Task: estimate the r²SCAN on r²SCAN+rVV10 geometries result for intact adsorbed BH3 on bare (0001)-oriented ruthenium surface (coverage 0.99 per nm²).
Answer: work function of the adsorbate-covered surface 4.87 eV